{"formula": "gaseous Rh(MeCp)(cod)", "case": "name: (1,5-cyclooctadiene)(methylcyclopentadienyl)rhodium", "xc": "ωB97M-V without VV10//ωB97X-D3(BJ)", "dipole moment [D]": 0.37}
{"formula": "gaseous AlCl2", "case": "name: aluminium dichloride", "xc": "ωB97M-V without VV10//ωB97X-D3(BJ)", "dipole moment [D]": 1.70}
{"formula": "gaseous ZrCl2(OH)", "case": "name: dichloro(hydroxo)zirconium", "xc": "ωB97M-V without VV10//ωB97X-D3(BJ)", "dipole moment [D]": 2.95}
{"formula": "an isolated pair of neutral Br and Mo atoms", "case": "lowest electronic state found, positive if the Mo end is positive", "xc": "scalar-relativistic r2SCAN", "electric dipole moment μ(r = 2.2 Å) [D]": 2.96}
{"formula": "gaseous Mo(OSiH2OSiH2OH)(OH)Cl4", "xc": "ωB97X-D3(BJ)", "dipole moment [D]": 4.31}
{"formula": "gaseous B(NMe3)", "case": "name: (trimethylamine)boron", "xc": "ωB97M-V without VV10//ωB97X-D3(BJ)", "dipole moment [D]": 6.19}
{"formula": "Rb–Rh pair (neutral atoms, isolated)", "case": "lowest electronic state found, positive if the Rh end is positive", "xc": "scalar-relativistic r2SCAN", "electric dipole moment μ(r = 0.3 Å) [D]": -2.66, "electric dipole moment μ(r = 0.35 Å) [D]": 4.76, "electric dipole moment μ(r = 0.4 Å) [D]": -0.31, "electric dipole moment μ(r = 0.45 Å) [D]": 0.24, "electric dipole moment μ(r = 0.5 Å) [D]": -0.05, "electric dipole moment μ(r = 0.6 Å) [D]": 0.71}
{"formula": "gaseous Al(EtCp)", "xc": "PBE0-D3(BJ)", "electric dipole moment [D]": 1.40, "highest occupied molecular orbital energy [eV]": -5.90, "theoretical H-L gap [eV]": 5.58, "zero-point vibration energy [kJ mol⁻¹]": 368.7, "standard absolute entropy, 298 K [J/(mol K)]": 364}
{"formula": "gaseous BiI3", "case": "name: bismuth triiodide", "xc": "ωB97M-V without VV10//ωB97X-D3(BJ)", "dipole moment [D]": 2.50}
{"formula": "gaseous SiMe2F2", "case": "name: difluorodimethylsilane", "xc": "ωB97M-V without VV10//ωB97X-D3(BJ)", "dipole moment [D]": 2.36}
{"formula": "gaseous MoO(SiCl2F)F3", "xc": "ωB97X-D3(BJ)", "dipole moment [D]": 0.53}
{"formula": "gaseous Rh(MeCp)(CO)2", "xc": "PBE0-D3(BJ)", "dipole moment [D]": 3.10, "highest occupied molecular orbital (HOMO) energy [eV]": -5.96, "theoretical H-L gap [eV]": 4.92, "zero point energy [kJ mol⁻¹]": 338.6, "S⦵(298 K) [J/(mol K)]": 437, "harmonic frequency of the strongest IR band [cm^-1]": 2140}